When NaAg4I5 in I4/mmm is calculated with DFT (r2SCAN), the volume is 29.5 Å3/atom.